formula; space group; system; functional; average linear-response Hubbard U [eV]; linear-response inter-site V averaged over the ligands [eV]; d-state share of the valence band edge calculated with PBEsol+U+V [%]
Nb2OsK3O9; Cmcm, No. 63; element: Os; PBEsol+U+V; 4.84; 1.47; 31
Co4B6O13; I-43m, No. 217; element: Co; PBEsol+U+V; 7.23; 1.02; 9
TaTiO4; I4_1/a, No. 88; element: Ti; PBEsol+U+V; 5.77; 1.22; 74
Fe2O5P; C2/c, No. 15; element: Fe; PBEsol+U+V; 6.89; 1.12; 30